First-principles data

Compound & Case & Functional & Remark & Arrhenius activation energy of molecular desorption (250 °C) [eV] & Log10 of the rate constant of molecular desorption in s⁻¹ (150 °C) & Log10 of the rate constant of molecular desorption in s⁻¹ (250 °C) \\
\hline
amorphous HfO2 with 6.7 OH per nm² & (cyclopentadienyl)trimethoxohafnium adsorbed on a full inhibitor layer of aniline (bound by aniline + OH* → C6H6N* + H2O; 4.2 per nm²), 1.19 nm² cell & transition-state theory on HSE06-D3(BJ)//r2SCAN+rVV10 & not checked against measurements; one patch of a glass that a learned potential made; with estimated vibrations & 0.62 & 10.9 & 12.3 \\